First-principles data

a-InGaZnO4 (cooling rate 270 K/ps), O atom (bonded to 1 In, 1 Ga and 1 Zn at 1.81 to 2.08 Å), defect-free, quenched sample 6 / LAK on r²SCAN geometries (remark: such values missed their lab check; a learned potential made the glass) / ¹⁷O quadrupolar coupling constant C_Q: 4.61 MHz